| formula | symmetry | case | observed | theory | result |
|---|---|---|---|---|---|
| silver copper sulfide (AgCuS) | Pnma, No. 62 | +0.5% [010] uniaxial strain | unstrained AgCuS (stromeyerite, Cmcm): density = 6.26 g/cm³ | PBE | unit-cell parameter a 8.328 Å; lattice parameter b 4.045 Å; cell length c 6.625 Å; density 6.057 g/cm^3; mean NN distance 2.332 Å; min. Cu–1NN distance 2.259 Å |
| GeSiO4 | Cmmm | +3% uniaxial strain along [100] | - | r2SCAN | unit-cell parameter a 6.229 Å; lattice parameter b 6.130 Å; cell length c 2.749 Å; density 5.212 g/cm^3; mean NN distance 1.820 Å; min. Si–1NN distance 1.781 Å |